Crystal & Space group & Method & Result \\
\hline
La$_3$AsN & C2/m, monoclinic & r²SCAN+rVV10 & d$_{NN}$(La–N) 2.33 Å; d$_{NN}$(La–As) 3.07 Å \\
lanthanum ruthenium germanide La$_2$RuGe$_2$ & C2/m, monoclinic & r2SCAN & d$_{NN}$(Ru–Ge) 2.46 Å; d$_{NN}$(La–Ge) 3.04 Å \\
Sc-Co-Ga compound Sc$_2$Co$_2$Ga$_3$ & C2/m, monoclinic & r2SCAN & d$_{NN}$(Co–Ga) 2.40 Å; d$_{NN}$(Sc–Co) 2.65 Å \\
MnPt2Zn & Pmmm & r2SCAN & d$_{NN}$(Pt–Zn) 2.68 Å; d$_{NN}$(Mn–Pt) 2.69 Å \\